First-principles data

| Compound | Symmetry | System | experimental value | Functional | Remark | Result |
|---|---|---|---|---|---|---|
| A15 V₃Au | Pm3̄n, cubic | Fe replacing vanadium (Fe_V), 1/24 substitution | - | LDA | doubtful | net spin magnetic moment per cell 1.106 μB |
| Bi2Te3-type indium(III) telluride | - | Sb replacing In (Sb_In), 1/14 substitution | - | r²SCAN+D3(BJ) | doubtful: the cells may differ in a second way, such as a distortion that only some of them made, so their differences needn't come from the stated change | unit cell dimension c 30.65 angstrom; doped-site bond distance d_avg, averaged over the 6 nearest neighbours 3.128 angstrom; volumetric strain based on volume per atom 4.719 % |
| cubic Sc₂PdCu | Fm3̄m, cubic | - | - | MS-PBEl | - | density of states within about 0.4 eV of the Fermi energy 0.657 states/eV per atom |
| monoclinic LaPt₃Sn | P2, monoclinic | Al replacing Sn (Al_Sn), 1/6 substitution | - | PBEsol | doubtful: it relaxed to a cell whose proportions differ from the given one's by over 8% | energy of substitution -0.51 eV |
| orthorhombic CsMg₃CdAs₃ | Pmm2, orthorhombic | neutral As on the Mg site (As_Mg) (site 1 of 3), 32-atom host supercell | - | GW (G0W0@r²SCAN) | doubtful | calculated width of the largest electronic gap close to E_F 0.408 eV |
| tetragonal SnGe₂ | I4₁/amd, tetragonal | (101)-oriented surface, 8.2 Å film with H-terminated surfaces | - | LDA | - | calculated direct band gap 0.417 eV |
| C15 LaRh₂ | - | - | - | HISS | doubtful: the average over energy may be far from the value at the Fermi level itself, and can even change the other way | density of states within about 0.4 eV of the Fermi energy 0.390 states/eV per atom |
| Cu3Au-type PtCu₃ | - | - | - | SG4 | - | density of states within about 0.4 eV of the Fermi energy 0.514 states/eV per atom |
| monoclinic CoNi₂Sn₄ | C2/m, monoclinic | - | - | SevenNet-0 (machine-learned potential) | - | volume per atom 18.2 Å³/atom |
| orthorhombic Sc₂S₃ (scandium(III) sulfide) | Fddd, orthorhombic | (010)-oriented surface, film thickness 10.3 Å | - | r²SCAN+rVV10 | - | surface energy 0.69 J/m^2 |
| rhombohedral Ni₂AuSn₄ | R3̄m, rhombohedral | (112̄0)-oriented surface, film thickness 6.3 Å | - | r2SCAN | - | work function 4.45 eV |
| V4Fe5Ga | P4/mmm | (110) surface, 8.0 Å film | - | r2SCAN | doubtful | magnetization M 0.27 Bohr magnetons per atom |
| Zr8Ga3Co | P422 | - | - | r2SCAN | - | v_t (polycrystal) 1.783 km s⁻¹; Debye temperature (elastic) 222.1 K |
| spinel cadmium indate | Fd3̄m, cubic | - | a = 9.166 Å (spinel, powder), density 6.92 g/cm³ (spinel, powder) | HSE06 | - | a-axis lattice constant 9.190 angstrom; theoretical density 6.950 g cm⁻³; ⟨d_NN⟩ 2.185 angstrom; average nearest-neighbor distance around In (CN = 6) 2.182 angstrom |
| tetragonal FePt₂Ga | I4/mmm, tetragonal | neutral Ga on the Fe site (Ga_Fe), 32-atom host supercell | - | PBEsol | - | average outward breathing displacement of the defect's nearest neighbours 0.021 angstrom; largest host-atom relaxation distance 0.111 angstrom |
| hexagonal RhCo₃ | P6₃/mmc, hexagonal | (0001)-oriented surface, film thickness 8.1 Å | - | HSE06 | doubtful: it includes the strain energy of another functional's geometry | surface energy 1.02 J/m^2 |